diamond cubic Si, boron–iron complex (B_Si–Fe_i), charge +1, spin 2, about Cs symmetry, nucleus: Fe with 1 B at 2.17 Å and 9 Si at 2.44 to 2.87 Å, part of the defect and with the most spin | r²SCAN on HSE06 geometries | net spin within the atom's Voronoi cell 2.688 electrons
alpha-quartz SiO2 (P3221), As on Si's site next to P on Si's site, charge -1, spin 1/2, about C1 symmetry, nucleus: P with 4 O at 1.45 to 1.57 Å, part of the defect, 3.87 Å from the atom with the most spin | DD-PBE0 on HSE06 geometries (remark: this charge is never the stable one) | net spin within the atom's Voronoi cell 0.004 electrons